Calculations on GaHfF$_{5}$ (No. 15) with DFT (r2SCAN) yield a V$_{zz}$ at the Ga nucleus of -3.77 ×10²¹ V/m², a (V$_{xx}$ − V$_{yy}$)/V$_{zz}$ at the Ga site of 0.38, a Ga NQCC (absolute value) of 15.6 MHz, a position of the highest-frequency peak in the gallium NQR spectrum of 7.97 MHz, a V$_{zz}$ at the Hf nucleus of 33.9 ×10²¹ V/m² and a (V$_{xx}$ − V$_{yy}$)/V$_{zz}$ at the Hf site of 0.52.
With DFT (r2SCAN), we obtain for YIn (No. 62) a V$_{zz}$ at the Y nucleus of 2.46 ×10²¹ V/m², a (V$_{xx}$ − V$_{yy}$)/V$_{zz}$ at the Y site of 0.27, a V$_{zz}$ at the In nucleus of 8.85 ×10²¹ V/m², a (V$_{xx}$ − V$_{yy}$)/V$_{zz}$ at the In site of 0.52, an In NQCC (absolute value) of 165 MHz and a position of the highest-frequency peak in the indium NQR spectrum of 26.9 MHz.
Calculations on Ca$_{4}$BiPO (No. 107) with DFT (r2SCAN) yield a V$_{zz}$ at the O nucleus of 1.53 ×10²¹ V/m², a (V$_{xx}$ − V$_{yy}$)/V$_{zz}$ at the O site of 0.00, an O NQCC (absolute value) of 0.949 MHz and a position of the highest-frequency peak in the oxygen NQR spectrum of 0.285 MHz.
Calculations on cubic Co4MgTi (F-43m, no. 216) with DFT (r2SCAN) yield a V$_{zz}$ at the Mg nucleus of 0.00 ×10²¹ V/m², a V$_{zz}$ at the Ti nucleus of 0.00 ×10²¹ V/m², a V$_{zz}$ at the Co nucleus of -4.55 ×10²¹ V/m², a (V$_{xx}$ − V$_{yy}$)/V$_{zz}$ at the Co site of 0.00, a Co NQCC (absolute value) of 46.3 MHz and a position of the highest-frequency peak in the cobalt NQR spectrum of 9.91 MHz.
Calculations on CaCo$_{2}$SiAs (No. 107) with DFT (r2SCAN) yield a V$_{zz}$ at the Ca nucleus of -1.28 ×10²¹ V/m², a (V$_{xx}$ − V$_{yy}$)/V$_{zz}$ at the Ca site of 0.20, a Ca NQCC (absolute value) of 1.26 MHz, a position of the highest-frequency peak in the calcium NQR spectrum of 0.270 MHz, a V$_{zz}$ at the Co nucleus of -2.58 ×10²¹ V/m² and a (V$_{xx}$ − V$_{yy}$)/V$_{zz}$ at the Co site of 0.93.
With DFT (r2SCAN), we obtain for Pd$_{3}$Pb$_{2}$As (No. 36) a V$_{zz}$ at the Pb nucleus of -33.5 ×10²¹ V/m², a (V$_{xx}$ − V$_{yy}$)/V$_{zz}$ at the Pb site of 0.98, a V$_{zz}$ at the As nucleus of 6.28 ×10²¹ V/m², a (V$_{xx}$ − V$_{yy}$)/V$_{zz}$ at the As site of 0.68, an As NQCC (absolute value) of 47.2 MHz and a position of the highest-frequency peak in the arsenic NQR spectrum of 25.4 MHz.
With DFT (r2SCAN), we obtain for calcium monosilicide (No. 62) a V$_{zz}$ at the Ca nucleus of 1.53 ×10²¹ V/m², a (V$_{xx}$ − V$_{yy}$)/V$_{zz}$ at the Ca site of 0.27, a Ca NQCC (absolute value) of 1.51 MHz, a position of the highest-frequency peak in the calcium NQR spectrum of 0.320 MHz, a V$_{zz}$ at the Si nucleus of -2.94 ×10²¹ V/m² and a (V$_{xx}$ − V$_{yy}$)/V$_{zz}$ at the Si site of 0.90.
With DFT (r2SCAN), we obtain for trigonal Cu2Ga2LaSc (P-3m1, no. 164) a V$_{zz}$ at the Ga nucleus of 7.22 ×10²¹ V/m², a (V$_{xx}$ − V$_{yy}$)/V$_{zz}$ at the Ga site of 0.00, a Ga NQCC (absolute value) of 29.9 MHz and a position of the highest-frequency peak in the gallium NQR spectrum of 14.9 MHz.
With DFT (r2SCAN), we obtain for Hf2TaRu5Si2 (P4/mbm) a V$_{zz}$ at the Hf nucleus of 9.86 ×10²¹ V/m², a (V$_{xx}$ − V$_{yy}$)/V$_{zz}$ at the Hf site of 0.64, a Hf NQCC (absolute value) of 803 MHz, a position of the highest-frequency peak in the hafnium NQR spectrum of 165 MHz, a V$_{zz}$ at the Ta nucleus of -1.20 ×10²¹ V/m² and a (V$_{xx}$ − V$_{yy}$)/V$_{zz}$ at the Ta site of 0.00.
Calculations on MgNiRh$_{2}$ (No. 123) with DFT (r2SCAN) yield a V$_{zz}$ at the Mg nucleus of -0.27 ×10²¹ V/m², a (V$_{xx}$ − V$_{yy}$)/V$_{zz}$ at the Mg site of 0.00, a Mg NQCC (absolute value) of 1.32 MHz, a position of the highest-frequency peak in the magnesium NQR spectrum of 0.397 MHz, a V$_{zz}$ at the Ni nucleus of 1.52 ×10²¹ V/m² and a (V$_{xx}$ − V$_{yy}$)/V$_{zz}$ at the Ni site of 0.00.
With DFT (r2SCAN), we obtain for strontium nitride fluoride (No. 166) a V$_{zz}$ at the Sr nucleus of 5.08 ×10²¹ V/m², a (V$_{xx}$ − V$_{yy}$)/V$_{zz}$ at the Sr site of 0.00, a Sr NQCC (absolute value) of 37.5 MHz, a position of the highest-frequency peak in the strontium NQR spectrum of 6.24 MHz, a V$_{zz}$ at the N nucleus of 1.26 ×10²¹ V/m² and a (V$_{xx}$ − V$_{yy}$)/V$_{zz}$ at the N site of 0.00.
Calculations on CdGeAsP (No. 9) with DFT (r2SCAN) yield a V$_{zz}$ at the Cd nucleus of 5.82 ×10²¹ V/m², a (V$_{xx}$ − V$_{yy}$)/V$_{zz}$ at the Cd site of 0.18, a V$_{zz}$ at the Ge nucleus of 0.51 ×10²¹ V/m², a (V$_{xx}$ − V$_{yy}$)/V$_{zz}$ at the Ge site of 0.59, a Ge NQCC (absolute value) of 2.42 MHz and a position of the highest-frequency peak in the germanium NQR spectrum of 0.392 MHz.
Calculations on Th2ScAl3 (P63/mmc) with DFT (r2SCAN) yield a V$_{zz}$ at the Th nucleus of 4.64 ×10²¹ V/m², a (V$_{xx}$ − V$_{yy}$)/V$_{zz}$ at the Th site of 0.00, a Th NQCC (absolute value) of 349 MHz, a position of the highest-frequency peak in the thorium NQR spectrum of 105 MHz, a V$_{zz}$ at the Sc nucleus of 0.46 ×10²¹ V/m² and a (V$_{xx}$ − V$_{yy}$)/V$_{zz}$ at the Sc site of 0.00.
With r2SCAN+rVV10, we obtain for Eu2SiSe4 (P21/m) a V$_{zz}$ at the Si nucleus of 0.42 ×10²¹ V/m² and a (V$_{xx}$ − V$_{yy}$)/V$_{zz}$ at the Si site of 0.06.
With DFT (r2SCAN), we obtain for LiAg(BF$_{4}$)$_{2}$ (No. 164) a V$_{zz}$ at the Li nucleus of 0.047 ×10²¹ V/m², a (V$_{xx}$ − V$_{yy}$)/V$_{zz}$ at the Li site of 0.00, a Li NQCC (absolute value) of 0.046 MHz, a position of the highest-frequency peak in the lithium NQR spectrum of 0.023 MHz, a V$_{zz}$ at the Ag nucleus of -3.21 ×10²¹ V/m² and a (V$_{xx}$ − V$_{yy}$)/V$_{zz}$ at the Ag site of 0.00.
With DFT (r2SCAN), we obtain for Sr$_{2}$PbSnO$_{6}$ (No. 14) a V$_{zz}$ at the Sr nucleus of -5.16 ×10²¹ V/m², a (V$_{xx}$ − V$_{yy}$)/V$_{zz}$ at the Sr site of 0.35, a Sr NQCC (absolute value) of 38.1 MHz, a position of the highest-frequency peak in the strontium NQR spectrum of 6.28 MHz, a V$_{zz}$ at the Pb nucleus of 2.85 ×10²¹ V/m² and a (V$_{xx}$ − V$_{yy}$)/V$_{zz}$ at the Pb site of 0.75.